Within PBEsol, Si: silicon with 1 O and 1 H added, and 1 Si removed, in charge state −1, structure cd5640 is found to have an energy relative to the starting structure of -0.54 eV.